## Cs2Se in No. 62
HSE06 results
computed band gap: 2.91 eV

## half-Heusler LiAlSi
r²SCAN, quasi-harmonic to first order results
mean linear thermal expansion at 300 K by r2SCAN: 11.76 10⁻⁶/K
mean linear thermal expansion from 300 to 1000 K by r2SCAN: 13.5 10⁻⁶/K
mean Grüneisen parameter at 300 K by r2SCAN: 1.15
thermal pressure coefficient at 300 K by r2SCAN: 2.29 MPa/K

## tetradymite-type Sb2Te2Se, temperature: 300
Boltzmann equation in the hybrid HSE06+D3 results
mean lattice thermal conductivity at 300 K by the Boltzmann equation in HSE06: 2.36 W/(m K)
lattice thermal conductivity in its worst direction at 300 K by the Boltzmann equation in HSE06: 0.70 W/(m K)
ratio of the best direction's lattice thermal conductivity to the worst's at 300 K by the Boltzmann equation in HSE06: 4.55
mean width of the phonons, as a share of their frequency, at 300 K by the Boltzmann equation in HSE06: 2.50 %
share of the lattice thermal conductivity that is tunnelling between modes at 300 K by the Boltzmann equation in HSE06: 6.00 %

## MgS in F-43m
HSEsol results
formation energy: -1.57 eV/atom
measured: MgS (Fm-3m): formation enthalpy -84.39 kcal/mol (298 K)

## chalcopyrite GaAlN2
HSE06+D3 results
highest vibration at Γ, without the longitudinal shift, in HSE06: 751 cm⁻¹
scattering efficiency of the strongest Raman line above 50 cm⁻¹ in HSE06: 32.0 10⁻⁹ per cm and steradian
share of the strongest Raman line in the spectrum's area, in HSE06: 35 %
scattering efficiency of all the Raman lines above 50 cm⁻¹, longitudinal ones aside, in HSE06: 90.2 10⁻⁹ per cm and steradian

## MgCdGe2P4 in No. 82, temperature: 300, mass of: Mg, mass: 65.4
Boltzmann equation in the hybrid HSE06, with Mg's mass set to 65.4 results
share of the lattice thermal conductivity that is tunnelling between modes at 300 K by the Boltzmann equation in HSE06, with one element's mass changed: 0.00 %
share of the heat-carrying phonons' scattering that is by four-phonon collisions at 300 K by the Boltzmann equation in HSE06, with one element's mass changed: 10.0 %
free path beyond which half of the heat is carried at 300 K by the Boltzmann equation in HSE06, with one element's mass changed: 378.6 nm
lattice thermal conductivity along a at 300 K by the Boltzmann equation in HSE06, with one element's mass changed: 17.57 W/(m K)
lattice thermal conductivity along b at 300 K by the Boltzmann equation in HSE06, with one element's mass changed: 17.57 W/(m K)
lattice thermal conductivity along c at 300 K by the Boltzmann equation in HSE06, with one element's mass changed: 17.41 W/(m K)

## CuBe2GaTe4 in No. 121
r2SCAN results
lattice thermal conductivity in its best direction at 300 K by the Boltzmann equation in r2SCAN: 20.80 W/(m K)

## MgAl2Te4 in I-4
r²SCAN+rVV10 results
formation energy: -0.69 eV/atom

## TaSiAs in No. 129, gap: HSE06, wavelength: 365, period: 100, width: 30, height: 150
Meep, on PBEsol results
wire-grid extinction ratio at 365 nm: 45.3 dB
wire-grid transmittance at 365 nm: 61 %

## Sr4As2O in No. 139, element: O
r²SCAN, harmonic results
lowest optical phonon at Γ (negative if imaginary) by r2SCAN: 49 cm⁻¹
highest phonon at Γ without the LO shift by r2SCAN: 357 cm⁻¹
lowest phonon among the waves that double the cell (negative if imaginary) by r2SCAN: 16 cm⁻¹
most imaginary phonon (negative, or 0 if there is none) by r2SCAN: 0 cm⁻¹
top of the phonon spectrum by r2SCAN: 451 cm⁻¹
mean phonon frequency by r2SCAN: 139 cm⁻¹

## BiInS2 in No. 166
r²SCAN+rVV10 results
volume: 25.6 Å³/atom

## (110) full-Heusler Fe2TiSi surface, no spin
r2SCAN results
surface energy: 3.03 J/m2

## Cu3GaTe4 in No. 31
Boltzmann equation in r²SCAN+rVV10 results
remark: without scattering by electrons; metallic, and in good metals electrons carry most of the heat; the lattice part leaves out scattering by electrons, so may be too high
ratio of the best direction's lattice thermal conductivity to the worst's at 300 K by the Boltzmann equation in r2SCAN: 1.42
lattice thermal conductivity in its worst direction at 300 K by the Boltzmann equation in r2SCAN: 8.32 W/(m K)
mean lattice thermal conductivity in r2SCAN with dispersion forces at 300 K: 9.59 W/(m K)

## BiInTe2 in R-3m
Boltzmann equation in r²SCAN+rVV10 results
share of the lattice thermal conductivity that is tunnelling between modes at 300 K by the Boltzmann equation in r2SCAN: 7.91 %
mean width of the phonons, as a share of their frequency, at 300 K by the Boltzmann equation in r2SCAN: 3.02 %

## YCuTe2 in No. 156, wavelength: 248
HSE06 with independent particles results
absorption coefficient at 248 nm on HSE06's bands: 90.92 per μm
electronic permittivity by independent particles on HSE06's bands: 9.20

## CaBi2O4 in No. 12
strained cells' stresses (r²SCAN+rVV10) results
longitudinal modulus, as AMSET was given it: 99 GPa

## CuHg2GaS4 in I-4
HSE06 results
lattice thermal conductivity along a at 300 K by the Boltzmann equation in HSE06: 1.47 W/(m K)
lattice thermal conductivity along b at 300 K by the Boltzmann equation in HSE06: 1.47 W/(m K)
lattice thermal conductivity along c at 300 K by the Boltzmann equation in HSE06: 1.28 W/(m K)
free path beyond which half of the heat is carried at 300 K by the Boltzmann equation in HSE06: 80.6 nm
mean lattice thermal conductivity with one isotope of each element at 300 K by the Boltzmann equation in HSE06: 1.41 W/(m K)
share of the heat-carrying phonons' scattering that is by four-phonon collisions at 300 K by the Boltzmann equation in HSE06: 31.4 %

## Ba4HgO in No. 63
r2SCAN results
contrast of the reflectance between polarisations at 633 nm: 11 points

## FeCo4Ni8 in No. 87
r2SCAN results
magnetic moment: 1.24 μB/atom

## Ba6Pt2Zn in No. 162
r2SCAN results
bulk modulus: 18 GPa

## (001) BiMnInO5 surface in No. 55
r²SCAN+U results
surface energy: 0.77 J/m2

## KSrVO4 in No. 62
HSE06 results
computed least direct gap: 5.52 eV
computed band gap with spin-orbit coupling: 5.52 eV

## gamma-Bi2MoO6
MPB, on r²SCAN with the gap of HSE06 results
shortest wavelength at which a waveguide's dispersion is anomalous: 659 nm

## AlPO4 in No. 82
HSE06 results
computed band gap: 7.67 eV
measured: AlPO4 (phase not stated): optical gap 8.1 eV